First-principles data

Ti7Al (#225), neutral Ti vacancy defect (next to 2 Al and 10 Ti), 32-atom cell / GGA-PBEsol / electronic density of states near the Fermi level (within about 0.4 eV): 1.463 states/eV per atom
A15 V3Pd (Pm-3n), Ti substituting for V, 1 in 24 / r²SCAN+SOC / electronic density of states near the Fermi level (within about 0.4 eV): 1.231 states/eV per atom
Sc4PdZnAl2 (R-3m), neutral Sc-on-Zn antisite, 32-atom cell / GGA-PBEsol / electronic density of states near the Fermi level (within about 0.4 eV): 0.858 states/eV per atom
Pt9Sn2Bi (#123), neutral Sn on the Pt site (site 3 of 4), 24-atom cell / optB88-vdW / electronic density of states near the Fermi level (within about 0.4 eV): 0.634 states/eV per atom
FeSi-type PtAl, Bi on the Pt site, 1 in 16 / r²SCAN+SOC / electronic density of states near the Fermi level (within about 0.4 eV): 0.233 states/eV per atom
IrCu2Al9 (P4/mmm), neutral Ir vacancy, 48-atom cell / r²SCAN+SOC / electronic density of states near the Fermi level (within about 0.4 eV): 0.336 states/eV per atom
LaYAl2 (#225) / GGA-PBEsol / electronic density of states near the Fermi level (within about 0.4 eV): 0.458 states/eV per atom
AuCu2 (#139), Ag on the Au site, 20% Ag / PBEsol+D3(BJ) / electronic density of states near the Fermi level (within about 0.4 eV): 0.280 states/eV per atom
La3Ru2Zn9 (#12), Y on the La site (17-fold site), 1 in 6 / HSE / electronic density of states near the Fermi level (within about 0.4 eV): 0.515 states/eV per atom
Nb5Mo5Si6 (P1) / r²SCAN+SOC / electronic density of states near the Fermi level (within about 0.4 eV): 0.547 states/eV per atom
Sc4CNSe2 (#10), neutral Sc vacancy defect (next to 2 C and 1 N), 32-atom cell / r²SCAN / electronic density of states near the Fermi level (within about 0.4 eV): 0.162 states/eV per atom
TiNb5Mo6 (#71), neutral Ti on the Mo site (next to 7 Nb and 1 Ti), 24-atom cell / r²SCAN / electronic density of states near the Fermi level (within about 0.4 eV): 0.904 states/eV per atom
Pt2NiCu2Al7 (#8), neutral Al on the Cu site (next to 5 Al and 3 Ni), 36-atom cell / r²SCAN (remark: doubtful) / electronic density of states near the Fermi level (within about 0.4 eV): 0.414 states/eV per atom
Nb6WCN6 (Cm), P substituting for N (site 3 of 6), 1 in 12 / GGA-PBEsol / electronic density of states near the Fermi level (within about 0.4 eV): 0.168 states/eV per atom
YPd3Ga4 (P4/mmm), Zn substituting for Ga, 1 in 16 / r²SCAN / electronic density of states near the Fermi level (within about 0.4 eV): 0.454 states/eV per atom
ZrRh6Ge4 (#187), neutral Zr on the Ge site (9-fold site), 33-atom cell / GGA-PBEsol / electronic density of states near the Fermi level (within about 0.4 eV): 0.475 states/eV per atom